crystal & space group & method & perceptual lightness L* & CIELAB a* & CIELAB b* & chroma (C*ab) \\
\hline
tetragonal Mg2AuSn & P4/mmm & r²SCAN & 90 & 7 & 2 & 8 \\